Calculated properties

- bare MgO(100), surface Mg atom (bonded to 5 O, and to F of the adsorbate; level with the adsorbate-free surface's top heavy atom) beside intact adsorbed hexafluoroacetylacetone (enol), coverage 0.71 per nm²: r²SCAN ΔSCF on r²SCAN+rVV10 geometries (remark: its lab check passed, but had no case like this; its calibration, in a metal, may not carry over; at best metastable, as a reacted form is lower; a bond of the surface opens) core-level Mg 2p3/2 binding energy (from the vacuum level of the adsorbate-free surface, calibrated to one measured line) 54.14 eV